crystal, space group, case, functional, remark, result
tetragonal CoPt₄, "I4/mmm, no. 139", "(001) biaxial strain, ε = +1.6%", DFT-PBEsol, -, strain component in the direction normal to (001) -1.966 %
rhombohedral CsIF₆, "R3̄m, no. 166", -, DFT-PBEsol, without LO-TO splitting, ω_max(Γ) 560 cm-1
tetragonal YCo₂Sb₂, "I4/mmm, no. 139", -, DFT (LDA), -, lowest optical phonon frequency at Γ (imaginary shown as negative) 66.91 cm-1
hexagonal BaRhO₃, "P6₃/mmc, no. 194", -, DFT-r2SCAN, -, theoretical density 6.702 g/cm³; a 5.760 Å; c 4.971 Å
triclinic C₉H₅F₃MoO₃, "P1, no. 1", P = 8 GPa, PET-OMat-S+D3(BJ) (machine-learned potential), -, lowest optical phonon frequency at Γ (imaginary shown as negative) 64.35 cm-1
monoclinic KCdFBrCl, "Pm, no. 6", "ordering with Pm symmetry, 43% of pairs unlike", DFT-HSE06, doubtful: it includes the strain energy of another functional's geometry, configurational energy relative to the ordered Pm structure containing 57% unlike pairs 1.188 meV per atom
tetragonal Lu₂NiAl₄Si₂, "I4/mmm, no. 139", -, rMS-RPBEl, -, E_form -0.6 eV atom⁻¹
tetragonal Sn₄GeTe₅, "I4/mmm, no. 139", +3% strain applied along the [001] axis, DFT-r2SCAN, -, a 4.456 Å; c 32.42 Å; theoretical density 6.115 g/cm³; average nearest-neighbor distance 3.122 Å; minimum first-shell distance around Te 3.074 Å; maximum distance from Te to its first-shell neighbors 3.461 Å
orthorhombic NaZn₂AlSe₄, "Fmm2, no. 42", -, DFT-PBEsol, -, V/N 24 A^3/atom
orthorhombic Ga₅Al₃P₈, "Amm2, no. 38", -1% strain applied along the [001] axis, DFT-HSE06, -, a 3.877 Å; b 15.51 Å; c 10.82 Å; theoretical density 3.459 g/cm³; average nearest-neighbor distance 2.362 Å; minimum first-shell distance around Ga 2.363 Å
Fe6C3N2, R-3m, at 6 GPa, DFT-HSE06, -, V/N 9 A^3/atom
tetragonal Lu₈Fe₂InGa₅, "I4/mmm, no. 139", -, DFT-PBEsol, -, V/N 20 A^3/atom
orthorhombic Cu₂ZnGaTe₄, "Fmm2, no. 42", -, DFT-HSE06, -, N(E) within ~0.4 eV of EF 0.373 states/eV per atom
monoclinic PdV₂S₆, "C2/m, no. 12", -, r2SCAN+D3(BJ), -, theoretical density 4.275 g/cm³; average nearest-neighbor distance 2.341 Å; a 12.34 Å; b 3.279 Å; c 7.928 Å; angle between the a and c axes of the conventional cell 104.0 degrees
KNbO3, Pm-3m, +1% uniaxial strain along [001], DFT-PBEsol, -, calculated direct band gap 2.136 eV
rhombohedral Sn₄HgSe₂Te₃, "R3m, no. 160", -, DFT-r2SCAN, -, E_form -0.3 eV atom⁻¹